DFT results

MgAs3P [#7] was studied in BEEF-vdW, where its shear modulus (Hill average) equals 28.19 GPa, its Young's modulus (Hill average) equals 70.23 GPa, its highest zone-centre vibration of the computed cell equals 360.1 cm⁻¹, its energy of mixing from MgP4 and MgAs4 in the P21/c structure equals 26.91 meV/atom, its Poisson's ratio (Hill average) equals 0.245 and its longitudinal speed of sound in a polycrystal equals 4.578 km/s. Within PET-MAD-S 1.6+D3(BJ) (machine-learned potential), Ga4TeSeS2 [R3m] is found to have a shear modulus (Hill average) of 20.54 GPa, a Young's modulus (Hill average) of 51.15 GPa, an elastic constant C11 of 97.94 GPa, an elastic constant C12 of 25.23 GPa, an elastic constant C13 of 11.82 GPa and an elastic constant C33 of 40.18 GPa. Within MACE-MPA-0 (machine-learned potential), As2Te2Se [#71] is found to have a shear modulus (Hill average) of 18.77 GPa, a Young's modulus (Hill average) of 48.44 GPa, a Poisson's ratio (Hill average) of 0.291, a longitudinal speed of sound in a polycrystal of 3.271 km/s, a transverse speed of sound in a polycrystal of 1.777 km/s and an elastic Debye temperature of 196.6 K. Within MACE-MPA-0 (machine-learned potential), Sn3OsFe2Nb3Li3 [#44] is found to have a shear modulus (Hill average) of 77.59 GPa, a Young's modulus (Hill average) of 200.9 GPa, a highest zone-centre vibration of the computed cell of 473.4 cm⁻¹, an energy of mixing from LiNbFeSn and LiNbOsSn in the F-43m structure of 2.364 meV/atom, a Poisson's ratio (Hill average) of 0.294 and a longitudinal speed of sound in a polycrystal of 5.457 km/s.